First-principles data

1. hexagonal FrNpS2 [#194]: r2SCAN+rVV10 n-type DOS effective mass 0.77 m_e, effective density of states at the conduction band edge at 300 K 1.7e+19 per cm³, separation between the lowest conduction band and the next one of the same spin 0.04 eV, hole eff. mass 0.88 m_e, effective hole mass for density of states calculations 2.8 m_e, effective density of states for holes at T = 300 K 1.2e+20 per cm³
2. KLiAgBr3 [P21/m]: r2SCAN+rVV10 n-type DOS effective mass 0.44 m_e, effective density of states at the conduction band edge at 300 K 7.2e+18 per cm³, energy separation between the two lowest conduction bands 1.57 eV, hole eff. mass 3.4 m_e, effective hole mass for density of states calculations 8.0 m_e, effective density of states for holes at T = 300 K 5.6e+20 per cm³
3. monoclinic Cs2Ag2UTe4 [#12]: r2SCAN+rVV10 n-type DOS effective mass 2.8 m_e, effective density of states at the conduction band edge at 300 K 1.2e+20 per cm³, separation between the lowest conduction band and the next one of the same spin 0.23 eV, absolute energy difference between the majority- and minority-spin conduction band edges 1.05 eV, hole eff. mass 0.91 m_e, effective hole mass for density of states calculations 1.3 m_e
4. hexagonal Na4Co7O14 [#174]: r2SCAN+U n-type DOS effective mass 14 m_e, effective density of states at the conduction band edge at 300 K 1.3e+21 per cm³, separation between the lowest conduction band and the next one of the same spin 0.02 eV, hole eff. mass 11 m_e, effective hole mass for density of states calculations 7.0 m_e, effective density of states for holes at T = 300 K 4.7e+20 per cm³
5. trigonal NaPbCrCl6 [#163]: r2SCAN+U+rVV10 n-type DOS effective mass 8.2 m_e, effective density of states at the conduction band edge at 300 K 5.9e+20 per cm³, separation between the lowest conduction band and the next one of the same spin 0.00 eV, absolute energy difference between the majority- and minority-spin conduction band edges 1.33 eV, hole eff. mass 6.9 m_e, effective hole mass for density of states calculations 7.5 m_e
6. orthorhombic LaYO3 [Pnma]: r²SCAN n-type DOS effective mass 3.8 m_e, effective density of states at the conduction band edge at 300 K 1.9e+20 per cm³, energy separation between the two lowest conduction bands 0.08 eV, hole eff. mass 3.1 m_e, effective hole mass for density of states calculations 8.6 m_e, effective density of states for holes at T = 300 K 6.3e+20 per cm³
7. RbTl2TaSe4 [I-42m]: r2SCAN+rVV10 n-type DOS effective mass 2.3 m_e, effective density of states at the conduction band edge at 300 K 8.7e+19 per cm³, energy separation between the two lowest conduction bands 0.01 eV, hole eff. mass 0.67 m_e, effective hole mass for density of states calculations 1.4 m_e, effective density of states for holes at T = 300 K 4.3e+19 per cm³
8. monoclinic CsI4 [#14]: r2SCAN+rVV10 n-type DOS effective mass 9.7 m_e, effective density of states at the conduction band edge at 300 K 7.6e+20 per cm³, energy separation between the two lowest conduction bands 0.00 eV, hole eff. mass 2.9 m_e, effective hole mass for density of states calculations 4.3 m_e, effective density of states for holes at T = 300 K 2.2e+20 per cm³
9. rhombohedral PbIn2SnCl6 [#146]: r2SCAN+rVV10 n-type DOS effective mass 3.2 m_e, effective density of states at the conduction band edge at 300 K 1.5e+20 per cm³, energy separation between the two lowest conduction bands 0.04 eV, hole eff. mass 4.1 m_e, effective hole mass for density of states calculations 4.0 m_e, effective density of states for holes at T = 300 K 2e+20 per cm³
10. monoclinic Sr4ScMoO8 [#10]: r2SCAN+U n-type DOS effective mass 1.5 m_e, effective density of states at the conduction band edge at 300 K 4.4e+19 per cm³, separation between the lowest conduction band and the next one of the same spin 0.39 eV, effective hole mass for density of states calculations 20 m_e, effective density of states for holes at T = 300 K 2.2e+21 per cm³, ΔE to next VB (same spin) 1.37 eV
11. orthorhombic FrOH·H2O [#38]: r²SCAN n-type DOS effective mass 0.35 m_e, effective density of states at the conduction band edge at 300 K 5.3e+18 per cm³, energy separation between the two lowest conduction bands 1.03 eV, hole eff. mass 3.1 m_e, effective hole mass for density of states calculations 2.9 m_e, effective density of states for holes at T = 300 K 1.2e+20 per cm³
12. trigonal TlNiInBr6 [#149]: r2SCAN+U+rVV10 n-type DOS effective mass 5.8 m_e, effective density of states at the conduction band edge at 300 K 3.5e+20 per cm³, separation between the lowest conduction band and the next one of the same spin 0.00 eV, hole eff. mass 0.97 m_e, effective hole mass for density of states calculations 1.5 m_e, effective density of states for holes at T = 300 K 4.7e+19 per cm³
13. orthorhombic Ca5In2As6 [#55]: r2SCAN+rVV10 n-type DOS effective mass 0.62 m_e, effective density of states at the conduction band edge at 300 K 1.2e+19 per cm³, energy separation between the two lowest conduction bands 0.00 eV, hole eff. mass 0.51 m_e, effective hole mass for density of states calculations 1.9 m_e, effective density of states for holes at T = 300 K 6.6e+19 per cm³
14. orthorhombic TeS [#19]: r2SCAN+rVV10 n-type DOS effective mass 3.0 m_e, effective density of states at the conduction band edge at 300 K 1.3e+20 per cm³, energy separation between the two lowest conduction bands 0.00 eV, hole eff. mass 0.98 m_e, effective hole mass for density of states calculations 1.8 m_e, effective density of states for holes at T = 300 K 6e+19 per cm³
15. triclinic EuFeP2O7 [#2]: r2SCAN+U n-type DOS effective mass 7.7 m_e, effective density of states at the conduction band edge at 300 K 5.4e+20 per cm³, separation between the lowest conduction band and the next one of the same spin 0.11 eV, absolute energy difference between the majority- and minority-spin conduction band edges 0.52 eV, effective hole mass for density of states calculations 47 m_e, effective density of states for holes at T = 300 K 8e+21 per cm³
16. orthorhombic BaIn4Se7 [#31]: r2SCAN+rVV10 n-type DOS effective mass 0.20 m_e, effective density of states at the conduction band edge at 300 K 2.2e+18 per cm³, energy separation between the two lowest conduction bands 0.25 eV, hole eff. mass 1.1 m_e, effective hole mass for density of states calculations 2.3 m_e, effective density of states for holes at T = 300 K 8.6e+19 per cm³
17. orthorhombic Ba2IrO5 [#62]: r²SCAN n-type DOS effective mass 3.3 m_e, effective density of states at the conduction band edge at 300 K 1.5e+20 per cm³, separation between the lowest conduction band and the next one of the same spin 0.01 eV, hole eff. mass 4.2 m_e, effective hole mass for density of states calculations 9.7 m_e, effective density of states for holes at T = 300 K 7.6e+20 per cm³
18. tetragonal lithium iodate: r²SCAN n-type DOS effective mass 2.7 m_e, effective density of states at the conduction band edge at 300 K 1.1e+20 per cm³, energy separation between the two lowest conduction bands 0.00 eV, hole eff. mass 4.3 m_e, effective hole mass for density of states calculations 4.0 m_e, effective density of states for holes at T = 300 K 2e+20 per cm³
19. rhombohedral AgAsSe2 [#166]: r²SCAN n-type DOS effective mass 0.80 m_e, effective density of states at the conduction band edge at 300 K 1.8e+19 per cm³, energy separation between the two lowest conduction bands 1.50 eV, hole eff. mass 0.24 m_e, effective hole mass for density of states calculations 1.3 m_e, effective density of states for holes at T = 300 K 3.9e+19 per cm³
20. triclinic C10H22CoN4O16P4 [#2]: r2SCAN+U+rVV10 n-type DOS effective mass 15 m_e, effective density of states at the conduction band edge at 300 K 1.4e+21 per cm³, separation between the lowest conduction band and the next one of the same spin 0.24 eV, absolute energy difference between the majority- and minority-spin conduction band edges 0.24 eV, effective hole mass for density of states calculations 14 m_e, effective density of states for holes at T = 300 K 1.3e+21 per cm³
21. monoclinic (H3O)2LiTiF6 [#12]: r2SCAN+U+rVV10 n-type DOS effective mass 12 m_e, effective density of states at the conduction band edge at 300 K 1.1e+21 per cm³, separation between the lowest conduction band and the next one of the same spin 0.10 eV, absolute energy difference between the majority- and minority-spin conduction band edges 0.70 eV, effective hole mass for density of states calculations 21 m_e, effective density of states for holes at T = 300 K 2.4e+21 per cm³
22. monoclinic NaLiSb2S4 [#5]: r²SCAN n-type DOS effective mass 1.2 m_e, effective density of states at the conduction band edge at 300 K 3.4e+19 per cm³, energy separation between the two lowest conduction bands 0.05 eV, hole eff. mass 0.34 m_e, effective hole mass for density of states calculations 0.36 m_e, effective density of states for holes at T = 300 K 5.3e+18 per cm³
23. monoclinic SbO2F [#15]: r²SCAN n-type DOS effective mass 0.53 m_e, effective density of states at the conduction band edge at 300 K 9.7e+18 per cm³, energy separation between the two lowest conduction bands 4.15 eV, hole eff. mass 7.7 m_e, effective hole mass for density of states calculations 15 m_e, effective density of states for holes at T = 300 K 1.5e+21 per cm³
24. monoclinic Li3TbBi2S6 [#12]: r²SCAN n-type DOS effective mass 1.0 m_e, effective density of states at the conduction band edge at 300 K 2.7e+19 per cm³, energy separation between the two lowest conduction bands 0.62 eV, hole eff. mass 0.49 m_e, effective hole mass for density of states calculations 0.67 m_e, effective density of states for holes at T = 300 K 1.4e+19 per cm³
25. triclinic bismuth oxide (Bi2O3) [#1]: r²SCAN n-type DOS effective mass 1.4 m_e, effective density of states at the conduction band edge at 300 K 4.1e+19 per cm³, energy separation between the two lowest conduction bands 0.35 eV, hole eff. mass 4.4 m_e, effective hole mass for density of states calculations 4.8 m_e, effective density of states for holes at T = 300 K 2.6e+20 per cm³
26. orthorhombic Cs2AgNbSe4 [#70]: r2SCAN+rVV10 n-type DOS effective mass 4.7 m_e, effective density of states at the conduction band edge at 300 K 2.5e+20 per cm³, energy separation between the two lowest conduction bands 0.00 eV, hole eff. mass 1.7 m_e, effective hole mass for density of states calculations 4.0 m_e, effective density of states for holes at T = 300 K 2e+20 per cm³
27. monoclinic CuIn2Se3I [#8]: r2SCAN+rVV10 n-type DOS effective mass 0.14 m_e, effective density of states at the conduction band edge at 300 K 1.3e+18 per cm³, energy separation between the two lowest conduction bands 0.70 eV, hole eff. mass 0.83 m_e, effective hole mass for density of states calculations 2.1 m_e, effective density of states for holes at T = 300 K 7.5e+19 per cm³
28. Na2CdGeF8 [Cmmm]: r²SCAN n-type DOS effective mass 0.62 m_e, effective density of states at the conduction band edge at 300 K 1.2e+19 per cm³, energy separation between the two lowest conduction bands 2.61 eV, hole eff. mass 2.2 m_e, effective hole mass for density of states calculations 6.5 m_e, effective density of states for holes at T = 300 K 4.2e+20 per cm³
29. C12H14Cl2N2OS [P-1]: r2SCAN+rVV10 n-type DOS effective mass 7.8 m_e, effective density of states at the conduction band edge at 300 K 5.4e+20 per cm³, energy separation between the two lowest conduction bands 0.02 eV, hole eff. mass 13 m_e, effective hole mass for density of states calculations 7.8 m_e, effective density of states for holes at T = 300 K 5.5e+20 per cm³
30. monoclinic Ra3NpO6 [#12]: r²SCAN n-type DOS effective mass 23 m_e, effective density of states at the conduction band edge at 300 K 2.8e+21 per cm³, separation between the lowest conduction band and the next one of the same spin 0.00 eV, effective hole mass for density of states calculations 33 m_e, effective density of states for holes at T = 300 K 4.7e+21 per cm³, ΔE to next VB (same spin) 0.51 eV
31. trigonal Cu2GaCrO4 [#164]: r2SCAN+U n-type DOS effective mass 0.62 m_e, effective density of states at the conduction band edge at 300 K 1.2e+19 per cm³, separation between the lowest conduction band and the next one of the same spin 0.67 eV, hole eff. mass 3.7 m_e, effective hole mass for density of states calculations 11 m_e, effective density of states for holes at T = 300 K 8.7e+20 per cm³
32. triclinic TlSn2VBr8 [#2]: r2SCAN+U+rVV10 n-type DOS effective mass 3.9 m_e, effective density of states at the conduction band edge at 300 K 1.9e+20 per cm³, separation between the lowest conduction band and the next one of the same spin 1.06 eV, absolute energy difference between the majority- and minority-spin conduction band edges 1.29 eV, hole eff. mass 2.3 m_e, effective hole mass for density of states calculations 3.3 m_e